Simulation summary

At the SCAN+rVV10 level, monoclinic CdHgS2 [No. 5] (remark: doubtful: it includes the strain energy of another functional's geometry) shows an energy of mixing from HgS and CdS in the P3221 structure of 23.04 meV/atom.